r²SCAN predicts that MgScTiCSn [Pmmm, orthorhombic] (+1.5% uniaxial strain along [010]) has an electronic density of states near the Fermi level (within about 0.2 eV) of 0.559 states/eV per atom, a total energy per atom referenced to zero strain of 2.113 meV/atom and a uniaxial stress (tension positive) of 2.567 GPa.

PET-OMat-S (machine-learned potential) gives WV2Si6 [C222, orthorhombic] a Voigt–Reuss–Hill shear modulus of 137.9 GPa, a modulus of elasticity (Hill average) of 332.3 GPa, a ν_H of 0.205, a speed of sound (longitudinal, polycrystalline) of 7.619 km s⁻¹, a S-wave velocity of the polycrystalline material of 4.642 km s⁻¹ and an elastic Debye temperature θ_D of 647.6 K.

HSE06 gives CuSbAs2 [I-42d] a mean atomic volume of 24.3 Å³/atom.

PBEsol predicts that AlW2RuN4 [P3m1, trigonal] (remark: without LO-TO splitting) has a highest optical phonon frequency at Γ of 798 cm⁻¹.

PET-OMat-S (machine-learned potential) gives PtRhTa [P63/mmc, hexagonal] a mean atomic volume of 16.1 Å³/atom.

HSE06 predicts that Ta2WN3 [P-62c] has a bulk modulus B of 342 GPa.

r²SCAN predicts that WSe2O [P4/mmm] has an electronic density of states near the Fermi level (within about 0.4 eV) of 0.328 states/eV per atom and a highest zone-center phonon frequency of the computed cell of 805.9 cm⁻¹.

PBEsol gives InCrHf2 [P4/mmm, tetragonal] (remark: doubtful: differences from other cells or methods may come from unequal k-meshes, smearings or other settings; without LO-TO splitting) a highest optical phonon frequency at Γ of 206 cm⁻¹.